First-principles data

## Si (Fd-3m) with Ga on 0.781% of the Si sites (3.9×10²⁰ cm⁻³), periodic array of neutral dopants, at the undoped r2SCAN lattice, no spin-orbit coupling
LAK on r2SCAN geometries results
remark: not checked against measurements
Fermi level below the valence band edge (undoped host with as many holes in jellium): 0.163 eV